First-principles data

Calculations on MgNa2SnSSe3 (Cm) (cell parameters taken from MgAg2SnSSe3) with DFT (r2SCAN) yield a calculated energy band gap of 1.83 eV.